[r²SCAN] tetragonal Y3Ru2Au (P4/mmm), (110) surface, d_slab = 12.0 Å: mean nearest-neighbour distance = 2.889 Å, vertical distance between the film's topmost and bottommost nuclei = 9.828 Å, separation of the closest pair of atoms = 2.742 Å
[HSE06+D3] trigonal Sc2CF2 (P-3m1), 2D form, 2 layers thick: mean nearest-neighbour distance = 2.212 Å, thickness excluding van der Waals radii = 11.66 Å, average layer-to-layer distance = 6.886 Å
[r²SCAN] MnP-type NiSi (Pnma), (001) surface, 8.3 Å film: mean nearest-neighbour distance = 2.254 Å, vertical distance between the film's topmost and bottommost nuclei = 6.859 Å, separation of the closest pair of atoms = 2.218 Å
[r²SCAN] rhombohedral YTi6Sn4 (R-3m), (10-11) surface, d_slab = 14.5 Å: mean nearest-neighbour distance = 2.820 Å, vertical distance between the film's topmost and bottommost nuclei = 12.88 Å, separation of the closest pair of atoms = 2.772 Å
[GGA-PBEsol] hexagonal GdPdSb (P63mc), (10-10) surface, d_slab = 7.9 Å: mean nearest-neighbour distance = 2.756 Å, vertical distance between the film's topmost and bottommost nuclei = 6.644 Å, separation of the closest pair of atoms = 2.627 Å
[r²SCAN] Fr2TaCl6 (Fm-3m), (111) surface, 18.0 Å film: mean nearest-neighbour distance = 2.701 Å, vertical distance between the film's topmost and bottommost nuclei = 15.03 Å, separation of the closest pair of atoms = 2.407 Å
[r²SCAN] hexagonal ordered PdIn0.5Ga0.5 (P63/mmc), (10-10) surface, d_slab = 10.8 Å: mean nearest-neighbour distance = 2.568 Å, vertical distance between the film's topmost and bottommost nuclei = 9.529 Å, separation of the closest pair of atoms = 2.446 Å
[r²SCAN] tetragonal YCu4Zn2 (I4/mmm), (101) surface, d_slab = 7.8 Å: mean nearest-neighbour distance = 2.488 Å, vertical distance between the film's topmost and bottommost nuclei = 6.052 Å, separation of the closest pair of atoms = 2.375 Å
[HSE] monoclinic CuGaOS (P21/c), (110) surface, d_slab = 8.9 Å: mean nearest-neighbour distance = 2.017 Å, vertical distance between the film's topmost and bottommost nuclei = 8.113 Å, separation of the closest pair of atoms = 1.756 Å
[r²SCAN] monoclinic Sc3AsTe (P21/m), (010) surface, d_slab = 3.9 Å: mean nearest-neighbour distance = 2.759 Å, vertical distance between the film's topmost and bottommost nuclei = 3.331 Å, separation of the closest pair of atoms = 2.614 Å
[GGA-PBEsol] YIn6, (100)-oriented film, thickness ~10 Å, Zn replacing the outermost In atoms: mean nearest-neighbour distance = 2.818 Å, thickness excluding van der Waals radii = 7.404 Å, separation between a replacement atom and the closest atom in the rest of the thin film = 2.730 Å
[HSE] orthorhombic In2AlNP2 (Imm2), (010) surface, d_slab = 9.8 Å: mean nearest-neighbour distance = 2.250 Å, vertical distance between the film's topmost and bottommost nuclei = 8.604 Å, separation of the closest pair of atoms = 1.932 Å